Calculated properties

compound  space group  system  functional  remark  calculated energy gap [eV]  expt.
rhombohedral Sb2Te3  R-3m  on the r2SCAN+rVV10 structure  B3LYP  it relaxed far from the starting structure  0.80  band gap = 0.3 eV (tetradymite, 298 K)